DFT results

amorphous Ga-Zn-O (Ga:Zn = 1:5) containing one interstitial N2 molecule, adjacent to a void, where the 0 charge state is an intact N2 molecule with one N coordinated to no cation and the other to Zn at 2.44 Å, E_F at the conduction band edge, with respect to gaseous N2
functional: HSE06
remark: a learned potential made the glass; not checked against measurements; without dispersion; one site in one model
E_form, charge state 0: 1.50 eV

the aqueous reaction H2O2 + Ti(NH2)3(NHTi(NH2)3) → Ti(NH2)4 + Ti(NH2)3(OOH), undissociated molecules at 1 mol/L in pure water, no explicit solvent
functional: ωB97M-V/C-PCM//B3LYP-D4
remark: checked against only a few measurements
Gibbs free energy of reaction at 25 °C: -55.4 kJ mol⁻¹

β-Si3N4(0001) slab terminated by 6.0 NH2 and 6.0 NH per square nanometer of surface, C atom (in C12H29N3Ta; bonded to 2 H, N and C; one of 4 alike) of the adsorbed product of the step N-H* + Ta(NtBu)(NEt2)3 → N-Ta(NtBu)(NEt2)2* + HNEt2, at a coverage of 0.67/nm²
functional: r²SCAN on r²SCAN+rVV10 geometries
remark: the product may have lower forms
net Bader charge of the carbon atom in the ground state: 0.42 e
q_Bader(C) with the core hole (hole charge included): -0.74 e
screening electrons gained by the adsorbate with the core hole (Bader count, which overstates charge transfer): 0.11
spread of initial-state C 1s binding-energy shifts over like sites (maximum minus minimum): 0.24 eV

amorphous gallium-zinc oxide (5:1 Ga:Zn), O atom (bonded to 3 Ga; 2.66 Å from the defect) at an O vacancy holding two H (charge 0; as two H on metals; the missing O was bonded to 2 Ga and 1 Zn; nearest metals Ga at 1.7 Å, Ga at 1.9 Å, Zn at 2.0 Å, Ga at 3.0 Å and Ga at 3.2 Å)
functional: r2SCAN
remark: not checked against measurements; a learned potential made the glass; with the core hole its sign may differ
ΔE_B(O 1s, initial state) with respect to the pristine-film O average: 0.41 eV
initial-state O 1s core-level shift (CLS) from the same atom's binding energy in the pristine structure: -0.28 eV

antipolar o-Hf0.5Zr0.5O2 (Pbca) with uncompensated V_O on 1.56% of O sites, epitaxial constraint: polar phase (001), biaxial strain +2%, orientation of lowest energy for this phase, 1 SQS, Hf16Zr16O63
functional: HSE06 on r²SCAN+rVV10 geometries
remark: not checked against measurements
film energy relative to the polar orthorhombic phase (Pca2_1) film: -12.6 meV per formula unit

polar orthorhombic (Pca21) Hf0.5Zr0.5O2 with Ge on 6.25% of the cation sites and Ce on 6.25% of the cation sites, stress-free, one quasi-random Hf14Zr14Ge2Ce2O64 cell
functional: HSE06 on r²SCAN+rVV10 geometries
remark: not checked against measurements
calculated bandgap energy (counting any defect levels): 4.00 eV

SiH4(ads) → SiH3(ads) + H(ads) on WSi2(112) (tetragonal, Si termination, W precoverage 18.5 nm⁻²), A = 1.24 nm²
functional: r²SCAN+rVV10//rev-vdW-DF2
remark: the same calculation in rev-vdW-DF2 missed its lab check on clean surfaces' barriers; an adsorbed state may be short-lived; the surface itself rearranges; the layer rearranges into a higher form than its reference, and a lower one may exist; the layer is metastable; only an estimate, as no saddle converged
reverse reaction barrier with respect to separately adsorbed products: 1.64 eV

gas-phase dissociative electron attachment e⁻ + As(OH)(OiPr)2 → As(OH)(OiPr)⁻ + OiPr
functional: B2GP-PLYP-D3(BJ)//ωB97X-D3(BJ)
remark: not checked against measurements
reaction threshold energy from thermochemistry at 0 K: 2.66 eV

W (wolfram) (Im-3m), ordered Al-for-W substitution (1 per 16 W sites), neutral W15Al supercell, space group Pm-3m, uniaxial tension along [100], transverse stresses relaxed
functional: r2SCAN
volumetric strain at a tensile strain of 15%: 4.6 %
volumetric strain at a tensile strain of 17.5%: 4.7 %

4H-SiC (P63mc), interstitial W, 4H polytype, charge +4, atom: W with 6 C at 1.87 to 2.67 Å and 5 Si at 2.26 to 2.49 Å, part of the defect
functional: HSE06 ΔSCF on r²SCAN geometries
remark: such values missed their lab check, which had only other elements
W 4f XPS chemical shift vs. interstitial W (q = 0): 4.50 eV

a-In–Ga–Zn–O with cation ratio In:Ga:Zn = 5:1:3, O atom (bonded to 3 In and 1 Zn at 2.00 to 2.37 Å), quenched, defect-free, sample ID 5
functional: LAK on r²SCAN geometries
remark: such values missed their lab check; a learned potential made the glass
¹⁷O quadrupole coupling constant (C_Q): 1.08 MHz

Ti_W substitutional defect in amorphous W50Si20N30, mean value over the sites sampled
functional: RPBE on r²SCAN geometries
remark: not checked against measurements; a learned potential made the glass; some hops don't start from their lowest state; some hops end in hardly any well; sites were chosen for an easy hop of the host's atom
E_m into a neighbouring V_W: 0.92 eV

hydrogen interstitial (H_i) in a-In-Al-Zn-O with In:Al:Zn = 3:1:2, E_F at CBM, ½H2 as reference state, 154-atom structure no. 4
functional: r2SCAN
remark: a learned potential made the glass; not checked against measurements; includes a lasting rearrangement of the glass
formation energy of a hydroxyl with two nearby trapped electrons at the most stable site in charge state -1: 0.30 eV

an N vacancy near the interface of SiO2 on GaN(1-100), 1.7 Å into the GaN from interface 1, at a site bonded to 4 Ga
functional: HISS
remark: one site in one model; shallow levels aren't counted; the defect moves or rebonds away from this site; includes a wider rearrangement of the stack; its rebonding leaves an atom further out short of a bond
stable charge state q at E_F = E_V (GaN): 3 e
favored charge state under n-type-limit conditions, E_F = E_C of GaN: -1 e

Ga-V co-doped m-ZrO2 (P21/c), 9.38 cat% Ga and 9.38 cat% V, unstressed, disorder represented by a single Zr26Ga3V3O64 quasirandom cell
functional: r2SCAN
remark: not checked against measurements; the polar phase is strongly distorted
ΔE vs. Pca2_1: -41.0 meV per formula unit

interstitial O near the interfaces of the Si(001)/SiO2/Hf0.5Zr0.5O2 stack, 1.5 Å into the amorphous SiO2 from interface 2, the first interface of SiO2 with Hf0.5Zr0.5O2, bonded to 1 O + 1 Si at charge 0, bonded to 2 Si at charge -2, Fermi level at the VBM of Si, against O2 molecules
functional: r2SCAN
remark: one site in one model; not checked against measurements
E_form(q = 0): 1.20 eV